wurtz-stannite Cu2CdSiSe4, tellurium dopant on a copper site, sublattice concentration 1/8
functional: r2SCAN+D3(BJ)
net spin magnetic moment per cell: 1 μB
maximum local spin moment: 0.282 μB

TiBr2I (space group Cmcm)
functional: HSE06+D3(BJ)
remark: doubtful: the cell's symmetry or starting geometry may have kept it from a lower structure
calculated band gap: 0.00 eV

Fe3As (10-10) (space group P63/mmc), d_slab = 8.7 Å
functional: optB86b-vdW
calculated band gap: 0.00 eV

CsKCd2P2 (space group C2/m)
functional: r²SCAN
harmonic average of the effective mass of holes over crystal directions: 0.139 m_0

Zr2VMnGe2 (space group P-4m2)
functional: GGA-PBEsol
remark: doubtful
C13: 86.35 GPa
C33: 289.3 GPa
C44: 77.56 GPa
maximum local spin moment: 1.946 μB
ν_VRH: 0.289

MnTe2 (space group P-3m1), iron dopant on a manganese site, sublattice concentration 1/9
functional: HSE03
maximum local spin moment: 4.080 μB

YbCu2Si2, film with its surfaces parallel to the (100) planes, slab thickness of about 8 Å
functional: r²SCAN
work function: 4.24 eV

MnBiO4 (space group I41/amd)
functional: HLE16
net magnetization: 0.33 Bohr magnetons per atom

SnGe3S2Se2 (space group R3m), neutral Sn-on-Ge antisite (site 3 of 3), 32-atom cell, from the pure elements
functional: LDA
remark: doubtful: it includes the strain energy of another functional's geometry
E_f: -0.23 eV

Tm, film with its surfaces parallel to the (001) planes, thickness ~8 Å, La replacing the outermost Tm atoms
functional: PBEsol+U
work function: 2.95 eV

Sc4AsS3 (space group I4/mmm), (100) surface, 7.8 Å film
functional: GGA-PBEsol
remark: doubtful
DOS within ~0.2 eV of E_F: 0.472 states/eV per atom

CdSnAsSb (11-20) (space group R3m), d_slab = 6.7 Å
functional: r²SCAN
surface energy: 0.51 J/m²